First-principles data

Within PBEsol+D3(BJ)-ATM, rhombohedral UMo6S8 (R-3) (+3% (10-10) biaxial strain, out-of-plane dimension fixed) is found to have a net spin moment of 0.14 μ_B/atom.